Calculated properties

At the HSE06 level, O-site vacancy in 5:1 Ga:Zn amorphous oxide (cation atomic ratio) (mean over 18 sites with 3 Ga around the O site) (remark: a learned potential made the glass; not checked against measurements; the RPA puts such levels lower in energy) shows a transition level below conduction band (+2/0, with both charges kept at one site) of 0.67 eV. According to PBEsol, Be-doped polar orthorhombic HfO2 (Pca2₁) with Be on 9.38% of cation sites and charge-compensating vacancies on 4.69% of O sites (stress-free, one quasi-random Hf29Be3O61 cell) (remark: not checked against measurements; the polar phase is strongly distorted; a more distorted form of the stress-free polar phase is lower) has a lattice constant a of 5.196 Å, a lattice constant b of 5.035 Å and a lattice constant c of 5.019 Å. According to scalar-relativistic r2SCAN, an isolated pair of neutral I and Ba atoms (lowest electronic state found) has an energy of the next electron configuration found above the lowest (0.35 Å apart) of 0.52 eV, an energy of the next electron configuration found above the lowest (0.8 Å apart) of 0.22 eV, an energy of the next electron configuration found above the lowest (0.9 Å apart) of 0.59 eV, an energy of the next electron configuration found above the lowest (1 Å apart) of 0.90 eV, an energy of the next electron configuration found above the lowest (1.1 Å apart) of 0.09 eV and an energy of the next electron configuration found above the lowest (1.2 Å apart) of 0.18 eV. According to r2SCAN-D4//ωB97X-D3(BJ), the gas-phase dissociative electron attachment e⁻ + MoCp2F → MoCpF + Cp⁻ (remark: not checked against measurements) has a thermochemical threshold energy at 0 K of 1.58 eV.